DFT results

Within r2SCAN+rVV10, Nb₄MoS₁₀ [R3m] is found to have a spontaneous magnetization of 0.13 T and a spin polarization ratio at the Fermi level of -75 %.

Ti₃SnC₂ MAX phase was studied in DFT (r2SCAN), where its Drude plasma frequency equals 4.03 eV, its Fermi-surface rms average of v_F equals 4.89 ×10⁵ m/s, its ρ·λ equals 16.5 ×10⁻¹⁶ Ω m², its smallest intraband plasma frequency equals 3.57 eV, its largest principal plasma frequency equals 4.24 eV and its best-axis ρλ equals 15.3 ×10⁻¹⁶ Ω m².

Within hybrid DFT (HSE06), Fr₂KMoF₆ [Fm3̄m] is found to have a maximum absolute site-projected moment within Mo spheres of 1.75 Bohr magnetons.

Within DFT (r2SCAN), SmAgS₂ [P4₃2₁2] is found to have a conduction-band effective mass of 0.86 m_0.